Simulation summary

formula & space group & system & theory & volumetric change [%] \\
\hline
tetragonal ordered Ga0.2Al0.8N & I-4, No. 82 & at 10 GPa & r2SCAN & -4.292 \\
tetragonal Al6PAs5 & P-4m2, No. 115 & at 1 GPa & r2SCAN & -1.229 \\
trigonal MgZn2S3 & P3m1, No. 156 & at 2 GPa & r2SCAN & -2.593 \\
tetragonal TiNiPd2 & P4/mmm, No. 123 & at 6 GPa & r2SCAN & -2.751 \\
GaGe2Sb & I-42d & at 6 GPa & r2SCAN & -8.157 \\
HfTa2N & P4/nmm & at 2 GPa & r2SCAN & -0.892 \\
tetragonal Si5CGe4 & I-4m2, No. 119 & at 12 GPa & r2SCAN & -9.539 \\
tetragonal SnGe4C & I-4m2, No. 119 & at 1 GPa & r2SCAN & -1.227 \\
trigonal GaBNP & P3m1, No. 156 & at 4 GPa & r2SCAN & -2.205 \\
rhombohedral WSTe & R3m, No. 160 & at 1.5 GPa & r2SCAN+D3(BJ) & -2.882 \\
CuAu-ordered Ga0.5Al0.5N & P-4m2, No. 115 & at 7.5 GPa & r2SCAN & -3.383 \\
tetragonal AlB4N5 & I-4, No. 82 & at 6 GPa & r2SCAN & -1.703 \\